First-principles data

crystal; system; theory; remark; log10 of the reverse rate constant in s⁻¹ at 250 °C; log10 of the reaction probability per impingement at T = 250 °C
a-Al2O3 slab with 7.2 surface OH per nm²; reaction OH* + triazole → C2H2N3* + H2O (triazole = 1,2,4-triazole), cell footprint 1.11 nm², gas pressure set to 10 Pa; transition-state theory on r2SCAN+rVV10; "this method missed its lab check on sticking probabilities; a lower path may exist; one patch of a glass that a learned potential made; other bonds change too; the slab has a lower form"; 11.5; -2.7